DFT results

Formula  Symmetry  Method  Result
Cu(IO3)2  P2_1, No. 4  r²SCAN+U  fraction of the positive contribution to thermal expansion canceled by modes with negative Grüneisen parameters at 300 K (r2SCAN+U) 2 %; Eα² at 300 K (Young's modulus E, mean linear CTE α from r2SCAN+U) 29.2 J/(m³ K²)
Na4CuO3  Cc, No. 9  r²SCAN+U  fraction of the positive contribution to thermal expansion canceled by modes with negative Grüneisen parameters at 300 K (r2SCAN+U) 1 %; αV/3 (r2SCAN+U, full QHA, 300 K) 17.1 10⁻⁶/K; Eα² at 300 K (Young's modulus E, mean linear CTE α from r2SCAN+U) 12.6 J/(m³ K²)
NiSnF6  R-3, No. 148  r²SCAN+U  fraction of the positive contribution to thermal expansion canceled by modes with negative Grüneisen parameters at 300 K (r2SCAN+U) 0.00 %; maximum directional thermal expansion coefficient at 300 K (r2SCAN+U) 34.8 10⁻⁶/K; minimum directional thermal expansion coefficient at 300 K (r2SCAN+U) 0.5 10⁻⁶/K; coefficient of linear thermal expansion α along the lowest-expansion axis (300 K, r²SCAN+U) 0.5 10⁻⁶/K
BaNd2NiO5  Immm, No. 71  r²SCAN+U  fraction of the positive contribution to thermal expansion canceled by modes with negative Grüneisen parameters at 300 K (r2SCAN+U) 0.00 %; αV/3 (r2SCAN+U, full QHA, 300 K) 14.1 10⁻⁶/K
Sr10Fe10O29  Pmmm, No. 47  r²SCAN+U  fraction of the positive contribution to thermal expansion canceled by modes with negative Grüneisen parameters at 300 K (r2SCAN+U) 0.00 %; αV/3 (r2SCAN+U, full QHA, 300 K) 14.8 10⁻⁶/K; maximum directional thermal expansion coefficient at 300 K (r2SCAN+U) 14.7 10⁻⁶/K; minimum directional thermal expansion coefficient at 300 K (r2SCAN+U) 12.5 10⁻⁶/K; coefficient of linear thermal expansion α along the lowest-expansion axis (300 K, r²SCAN+U) 12.5 10⁻⁶/K
Pr2NiMnO6  P21/c  r²SCAN+U  fraction of the positive contribution to thermal expansion canceled by modes with negative Grüneisen parameters at 300 K (r2SCAN+U) 0.00 %; αV/3 (r2SCAN+U, full QHA, 300 K) 7.3 10⁻⁶/K